When the band of the O-H stretch of weakly hydrogen-bonded OH bonded to Si (one mode per cell) at the reacting site before the step Ge-O-H* + Hf(NMe2)4 → Ge-O-Hf(NMe2)3* + HNMe2 (earlier: GeCl4 binds at O-H and loses Cl as HCl, then H2O replaces the grafted group's Cl with OH, releasing HCl (three times)) on α-cristobalite SiO2(101) surface with 4.9 single silanol groups per nm² (supercell cross-section 1.6 nm²) is calculated with r2SCAN+rVV10, the mean length of the stretching bonds is 0.965 Å, the Cartesian force constant between the bond's two atoms (along the bond) is 48.7 eV/Å² and the hydrogen-bond length from H to O is 2.57 Å.